Crystal, Symmetry, Case, Theory, Remark, E_form [eV/atom]
ScNi2Ge2, I4/mmm, -, vdW-DF-C09, doubtful: it includes the strain energy of another functional's geometry, -0.58
In3P2As, No. 31, -, r2SCAN, -, -0.38
Sr2Ag3ZnAl4, No. 115, -, optB88-vdW, -, -0.31
In2CuAu3Sn3, No. 156, -, r2SCAN, -, -0.12
GeSi8C, No. 160, -, optB88-vdW, doubtful: it includes the strain energy of another functional's geometry, 0.21
GeSSe, No. 14, "isolated sheet, 1 layer thick", PET-OMat-S+D3(BJ) (machine-learned potential), -, -0.25
Cs2KInF4, No. 8, -, PBEsol, -, -2.40
AgCdGaTe3, No. 8, -, MACE-MPA-0+D3(BJ) (machine-learned potential), -, -0.25
NaAsS2, No. 15, -, HSE06, -, -0.63
FeMo5Co, No. 38, -, PBEsol, -, 0.18
Na3Sn2F6Cl, R-3c, -, r2SCAN+rVV10, doubtful: it includes the strain energy of another functional's geometry, -2.61
NiSnSb, No. 31, -, MACE-MPA-0 (machine-learned potential), doubtful: it relaxed to a cell whose proportions differ from the given one's by over 8%, -0.18
CsRbH2Cl4, No. 97, -, SCAN+rVV10, -, -1.49
Mg5La4Y, No. 123, -, BLYP, doubtful: it includes the strain energy of another functional's geometry, -0.11
Hf3Zr3TiN7, No. 107, -, r2SCAN+SOC, doubtful: it includes the strain energy of another functional's geometry, -1.89
Mg2GeSe4, No. 121, -, r2SCAN, -, -0.95